DFT results

Compound  Space group  Method  Result
Cs2SrPaSe4  P2/m  r²SCAN+rVV10  occupation n_5p per Cs atom 6.0; VBM-referenced center of mass of the occupied Cs 5p partial DOS -9.54 eV; occupation n_6d per Pa atom 2.4; occupation n_5f per Pa atom 1.8; VBM-referenced center of mass of the occupied Pa 5f partial DOS -0.92 eV; occupation n_4p per Se atom 4.9
Mo$_5$Cr$_3$  Cmmm  r²SCAN  occupation n_4d per Mo atom 5.2; molybdenum 4d band centre (filled states only, Fermi level at zero) -2.97 eV; occupation n_3d per Cr atom 5.1; chromium 3d band centre (filled states only, Fermi level at zero) -2.28 eV